Computed values

compound	symmetry	method	remark	formation energy per atom [eV/atom]
ordered Hf0.5Zr1.5TaN3	P-6m2, no. 187	PET-OMat-S (machine-learned potential)	-	-1.5
ScInSb2Te6	R3m	BEEF-vdW	-	-0.4
CaRu2S5O	Cm, no. 8	DFT-r2SCAN	-	-0.8
Sc2ZrZn	P4/mmm	rev-vdW-DF2	-	-0.2
ZnBiTe	Pmn21, no. 31	DFT-PBEsol	-	0.0
ordered Sc2HfAl0.5In0.5C	I4/mmm, no. 139	DFT-HSE06	-	-0.7
TlRbHgTe	F-43m, no. 216	DFT-r2SCAN	-	-0.6
ordered Hf0.5Zr2Ti0.5Sn	C2/m, no. 12	DFT-PBEsol	-	-0.4
Ba4BiAs3O10	P1, no. 1	DFT-PBEsol	-	-2.1
MgCaGe2P4	I-4, no. 82	DFT-PBEsol	-	-0.4
MgHg4STe4	Imm2	PBEsol+D3(BJ)	-	-0.2
Nb6IrPd	I4/mmm, no. 139	DFT-r2SCAN	-	-0.2
Ba2AuAs	Fm-3m, no. 225	DFT (LDA)	-	-1.0
HfAgSn	P63mc	DFT-PBEsol	-	-0.2
ordered Cs0.5K0.5SbS0.5TeSe0.5	P1, no. 1	DFT-PBEsol	-	-0.6
BaSr2CaPt	P4/mmm, no. 123	AM05	-	-0.3
IrSbS	Pca21, no. 29	DFT-PBEsol	-	-0.5
NaCuS	P4/nmm, no. 129	DFT-r2SCAN	-	-0.8
ordered W0.5Mo2.5Pt	P-4m2, no. 115	BEEF-vdW	-	-0.1
Bi3InO	Pm-3m, no. 221	DFT-HSE06	-	0.0
ordered W0.5Mo0.5Si1.25Ge0.75	I4mm, no. 107	DFT (LDA)	doubtful: it includes the strain energy of another functional's geometry	-0.3
Li2CuVS3Se	Cm, no. 8	AM05	-	-0.9
Y2RuSi	Amm2	DFT-PBEsol	-	-0.6
YIr2B2C	I4/mmm	DFT-PBEsol	-	-0.6